Computed values

crystal  system  functional  remark  result
bare monoclinic ZrO2(-111)  ordered monolayer of the carboxylic acid C13H26O2 (R-COOH → RCOO* + H*, R = dodecyl, H* on a surface anion)  rev-vdW-DF2  this kind of calculation missed its lab check  energetically most favourable coverage on a per-molecule basis, of 2.25 and 4.51 2.25 molecules/nm²
nitrogen vacancy near the Al2O3/Al0.25Ga0.75N(0001) interface  1.5 Å into the Al0.25Ga0.75N from interface 1, the Ga face, (0001), of Al0.25Ga0.75N against Al2O3, total charge +1, reaction: the N vacancy + H2 → 2 H on its cations  HISS  one path at one site in one model; the H2 is bound to the site; not checked against measurements  reverse barrier 1.95 eV